Calculated properties

[DFT-r2SCAN] Si2 Ti1 [Fddd], Ar interstitial defect, most stable configuration, Ar on the site of a displaced Si atom, 5 Ti and 10 Si neighboring Ar, host Si left off lattice positions: ħω_min of the three Ar normal modes (frozen host) = 21 meV, energy quantum of the second-highest of the three localised argon vibrations with the host held fixed = 27 meV, ħω_max of the three Ar modes (fixed host) = 28 meV